{"compound": "Ga4HfTi3", "space_group": "Pmma", "method": "r2SCAN meta-GGA", "n(Ga 4p) per atom summed over filled states": 2.4, "gallium 4p band centre (filled states only, Fermi level at zero) [eV]": -3.36}
{"compound": "Cs3RbCd2F9", "space_group": "P-3m1", "method": "r2SCAN meta-GGA", "n(F 2p) per atom summed over filled states": 5.7, "fluorine 2p band centre (filled states only, Fermi level at zero) [eV]": -1.58}